Computed values

Ru(10-11) with adsorbed HCOO / optB88-vdW//rev-vdW-DF2 (remark: the same calculation in rev-vdW-DF2 missed its lab check) / formation energy w.r.t. H2O(g) + CH4(g) + H2(g) 0.37 eV
Mo(110) with adsorbed CH2NC / optB88-vdW//rev-vdW-DF2 (remark: the same calculation in rev-vdW-DF2 missed its lab check) / formation energy w.r.t. CH4(g) + NH3(g) + H2(g) 1.88 eV
incoming N atom adsorbed on Rh(111) with 4.0 C per nm² already on the surface, cell cross-section 1.01 nm^2 / optB88-vdW//rev-vdW-DF2 (remark: the same calculation in rev-vdW-DF2 missed its lab check on clean surfaces) / energy of formation from NH3(g) and H2(g) 0.83 eV / coverage-induced change in adsorption energy from the clean surface (positive if weaker) 0.46 eV
O at an interstitial site in a-InGaZnO4, at a site where it rests at charge 0 as a peroxide ion, with O bonded to Ga at 1.86 Å, and O bonded to Zn at 2.01 Å, In at 2.15 Å, Fermi level at the conduction band minimum, against ½O2 / HSE06 (relaxed in HSE06) (remark: a learned potential made the glass; not checked against measurements, and a related check on crystals missed; one site in one model) / E_form, charge state 0 0.80 eV / E_form, charge state -1 0.27 eV / E_form, charge state -2 -1.14 eV